First-principles data

- PtNiSi₂ (Pm, #6), shear strain of +1.5% between the [100] and [010] directions: DFT (PBEsol) density of states N(E) averaged over approximately EF ± 0.4 eV 0.288 states/eV per atom, total energy per atom referenced to zero strain 0.893 meV atom⁻¹, σ_shear 1.410 GPa
- Th₂FeN₃ (Immm, #71): DFT-LDA density of states N(E) averaged over approximately EF ± 0.4 eV 0.400 states/eV per atom
- pyrite-type copper disulfide: rSCAN density of states N(E) averaged over approximately EF ± 0.4 eV 0.499 states/eV per atom
- HfZrVN₃ (P3m1, #156): DFT-LDA (remark: doubtful) density of states N(E) averaged over approximately EF ± 0.4 eV 0.510 states/eV per atom
- Fe3Co4Ni5 (Pmm2), +1.8% shear strain between [001] and [010]: DFT (PBE) density of states N(E) averaged over approximately EF ± 0.4 eV 0.826 states/eV per atom, spin polarization near EF -50.49 %, maximum spin magnetic moment on a single atom 2.726 μB
- Ge₂SbGaTe₅ (P3m1, #156), ordered, space group P3m1, 30% unlike pairs: SCAN density of states N(E) averaged over approximately EF ± 0.4 eV 0.357 states/eV per atom
- HfZr₄TiN₆ (Cm, #8), ε_biax = -3.6% in the (100) plane: DFT (PBE) density of states N(E) averaged over approximately EF ± 0.4 eV 0.293 states/eV per atom, total energy per atom referenced to zero strain 45.48 meV atom⁻¹, average in-plane stress (tensile positive) -18.27 GPa
- Fe₄Co₃Ni (Im3̄m, #229): r2SCAN meta-GGA density of states N(E) averaged over approximately EF ± 0.4 eV 0.685 states/eV per atom, spin polarization near EF -58.85 %, maximum spin magnetic moment on a single atom 3.049 μB
- RuIr2NbO8 (Imm2), +4.5% shear strain between [100] and [010]: r2SCAN meta-GGA density of states N(E) averaged over approximately EF ± 0.4 eV 0.390 states/eV per atom
- PbSi₇ (Pm, #6): DFT (PBEsol) density of states N(E) averaged over approximately EF ± 0.4 eV 0.088 states/eV per atom
- LaEuP2O8 (I-4m2), -1% biaxial strain in the (110) plane: DFT (PBEsol) density of states N(E) averaged over approximately EF ± 0.4 eV 0.707 states/eV per atom, spin polarization near EF 94.71 %, maximum spin magnetic moment on a single atom 6.017 μB, total energy per atom referenced to zero strain 1.348 meV atom⁻¹, average in-plane stress (tensile positive) -1.530 GPa
- Mo₃ReS₈ (P6̄m2, #187), under an applied pressure of 0.5 GPa: optB88-vdW density of states N(E) averaged over approximately EF ± 0.4 eV 0.255 states/eV per atom